DFT results

The reaction NH2* → NH* + H* (decomposition of an adsorbed fragment; the group's H moves to a surface C atom that is bonded to its site) at two bonded surface atoms (Si-NH2 and bare C) on otherwise hydrogen-covered 4H-SiC(11-20) (surface supercell of 1.07 nm²) was studied in transition-state theory on ωB97M-V//r2SCAN+rVV10 (remark: r2SCAN+rVV10 missed its lab check on barriers), where its lg(k/s⁻¹) at 1100 °C equals 4.6, its lg(k/s⁻¹) at 1350 °C equals 5.8 and its lg(k/s⁻¹) at 1600 °C equals 6.8.
A surface O atom (bonded to 3 Al; 3.0 Å below the adsorbate-free surface's top heavy atom) beside reacted SiMeCl3 (split into CH3Cl2Si (on O) and Cl (with no bond to the surface)) on amorphous Al2O3 with 7.2 OH per nm² (coverage 0.90 per nm²) was studied in r2SCAN ΔSCF on r2SCAN+rVV10 geometries (remark: its lab check passed, but had no case like this; one small patch, and a learned potential made the glass; the surface is metastable, as it has a lower form; other products may be lower), where its O 1s binding energy (referenced to the vacuum level of the adsorbate-free surface, calibrated to one measured line) equals 535.71 eV, its O 1s binding energy shift relative to the substrate peak equals -0.32 eV, its initial-state term of ΔEB(O 1s) relative to the substrate line equals -0.53 eV and its O 1s core-level shift from the substrate line (final-state part only) equals 0.21 eV.
the gas-phase ion-pair formation e⁻ + WO2Et2 → W(O)Et2⁺ (rearranged) + O⁻ + e⁻ was studied in r2SCAN-D4//ωB97X-D3(BJ) (remark: not checked against measurements), where its thermodynamic threshold energy at 0 K equals 12.67 eV.
oxygen vacancy (V_O) close to the interface between amorphous SiO2 and amorphous InGaZnO4 (model 2) (5.4 Å into the amorphous SiO2 from interface 1, total charge 0, reaction: Si-Si + HF → Si-F + H-Si) was studied in DFT-r2SCAN (remark: one path at one site in one model; not checked against measurements), where its forward barrier height equals 1.95 eV, its reverse activation energy equals 2.85 eV and its energy difference between final and initial states, E_f − Ei equals -0.90 eV.
The reaction Si-O + HF → Si-F + H-O of one molecule with one Si-O bond in FSG (SiOF) with 7 at.% F (modeled as Si36F8O68) (cleavage of one 1.62 Å bond selected for a low-lying TS, attacked Si coordinated to 1 F and 3 O, departing O to 2 Si, bond angle 122° at that O) was studied in PBE0-D3(BJ) on r2SCAN+rVV10 geometries (remark: the glass is a bond-switching model; the attacked bond doesn't fully break), where its calculated E_LUMO − E_HOMO at Γ for the TS cell equals 8.40 eV and its calculated Eg(Γ) of the product cell equals 8.39 eV.
The reaction O-H* + Mo(NMe2)4 → O-Mo(NMe2)3* + HNMe2 (first ligand exchange) on hydroxylated α-cristobalite SiO2(101) with 4.9 single silanols per nm² (surface supercell of 1.63 nm²) was studied in HSE06-D3(BJ)//r2SCAN+rVV10 (remark: not checked against measurements; a structure isn't fully relaxed), where its E(separated products) − E(separated reactants) equals -0.67 eV.
an unsupported 6-cation-layer (101) slab cleaved from ferroelectric o-ZrO2 (Pca21) (bulk P ∥ c, clean slab) was studied in PBEsol on r2SCAN+rVV10 geometries (remark: not checked against measurements; it may have no barrier to the lower form; only metastable), where its ΔE_vac (P+ surface minus P− surface) equals -1.37 eV.
Within LAK on r2SCAN geometries, an O atom (bonded to 2 In and 1 Zn; 2.91 Å from the defect) at interstitial H (charge +1; as a hydroxyl; nearest metals Zn at 2.4 Å, Zn at 2.4 Å, In at 2.7 Å, In at 2.7 Å and In at 2.7 Å) in amorphous InGaZnO4 of low density (5.24 g/cm³) (remark: such values missed their lab check; a learned potential made the glass) is found to have an oxygen-17 quadrupolar coupling C_Q of 3.79 MHz.
wurtzite GaN co-doped with Mg (37.5% of cation sites) and W (12.5% of cation sites) (no applied stress, one SQS realization with cell contents Ga24Mg18W6N48) was studied in r2SCAN+rVV10, where its effective coordination number (ECN) of Ga equals 3.6, its average bond length lav of Ga equals 1.936 Å, its effective coordination number (ECN) of Mg equals 3.8, its average bond length lav of Mg equals 2.062 Å, its effective coordination number (ECN) of W equals 3.9 and its average bond length lav of W equals 1.873 Å.
Within ωB97M-V//PBE0-D3(BJ), the gas-phase reaction Ir(allyl)(CO)3 → Ir(allyl)(CO)2 + CO (remark: not checked against measurements) is found to have a DH_298 (bond dissociation enthalpy) of 64.6 kJ mol⁻¹, a Gibbs free energy change of the reaction at 298 K and 1 bar of 19 kJ mol⁻¹, a Gibbs free energy change of the reaction at 500 K and 1 bar of -13 kJ mol⁻¹ and a Gibbs free energy change of the reaction at 700 K and 1 bar of -44 kJ mol⁻¹.
Within r2SCAN+rVV10, a 2-atom Ti cluster on Ru(0001), with a full layer of H in fcc hollows (most stable isomer identified, with any surface reaction) (remark: it reacts with the surface, and a lower structure may well be missing) is found to have a shortest Ti-Ti distance in the cluster of 2.92 Å, a distance to the nearest surface H atom of 1.91 Å, a cluster charge by Bader (QTAIM) partitioning of 2.82 e, a Σm_Hirshfeld over the cluster atoms (spin only) of 0.0 μ_B and a cluster/support interaction energy with the isolated cluster kept at its adsorbed geometry (positive for attraction) of 9.51 eV.
Within ωB97X-D3(BJ), gaseous TiCl3(OSiH3)⁻ (doublet, anion of: trichloro(siloxo)titanium) is found to have a max. Hirshfeld spin on any one Cl atom of 0.04 and a Hirshfeld spin population on the siloxo ligand of 0.01.